{"compound": "cinnabar HgTe", "system": "Sb(Te) center, doped with 16.7% antimony and biaxially strained by +2.25% in the (0001) plane", "method": "r²SCAN", "computed maximum gap around the Fermi energy [eV]": 0.264, "computed gap between the highest occupied and lowest unoccupied levels [eV]": 0.000, "experimental value": "undoped HgTe (F-43m): band gap 0.0 eV (300 K)"}
{"compound": "Ga5AlAs6", "space_group": "R3", "system": "neutral Al vacancy, 48-atom cell", "method": "HSE06+D3(BJ)", "computed maximum gap around the Fermi energy [eV]": 0.704, "computed gap between the highest occupied and lowest unoccupied levels [eV]": 0.000, "maximum site-projected spin moment [μB]": 0.088}
{"compound": "WMoSe2Te2", "space_group": "P3m1", "system": "V substituting for W, 1 in 4", "method": "vdW-DF-cx", "computed maximum gap around the Fermi energy [eV]": 0.268, "computed gap between the highest occupied and lowest unoccupied levels [eV]": 0.000}
{"compound": "Mg4GeSiO8", "space_group": "P3m1", "system": "neutral O vacancy (site 2 of 4), 28-atom cell", "method": "PBE", "computed maximum gap around the Fermi energy [eV]": 2.207, "computed gap between the highest occupied and lowest unoccupied levels [eV]": 2.207}
{"compound": "CrGeTe₃", "system": "Al(Ge) center in a sheet, substitution level 1/6", "method": "LAK", "remark": "doubtful: the moment doesn't fit the electron count, so bands are partly filled on this k-mesh", "computed maximum gap around the Fermi energy [eV]": 0.336, "computed gap between the highest occupied and lowest unoccupied levels [eV]": 0.000}
{"compound": "zincblende GeSi", "system": "C(Ge) center, C doping level: 6.25%", "method": "HSE06@PBE", "computed maximum gap around the Fermi energy [eV]": 0.977, "computed gap between the highest occupied and lowest unoccupied levels [eV]": 0.977, "experimental value": "Si0.5Ge0.5 (alloy, amorphous): optical gap 1.43 eV (film, hydrogenated a-Si,Ge:H, about 50 at.% Ge, magnetron sputtered, Tauc plot)"}
{"compound": "Ge₂HfO₈Zr", "space_group": "I4̄", "system": "Ga(Ge) center (site 2 of 2), Ga doping level: 25%", "method": "LDA", "computed maximum gap around the Fermi energy [eV]": 3.969, "computed gap between the highest occupied and lowest unoccupied levels [eV]": 0.000}
{"compound": "Li2TaNbO6", "space_group": "R3", "system": "neutral Li vacancy (site 1 of 2), 40-atom cell", "method": "mBJ", "computed maximum gap around the Fermi energy [eV]": 3.883, "computed gap between the highest occupied and lowest unoccupied levels [eV]": 0.000}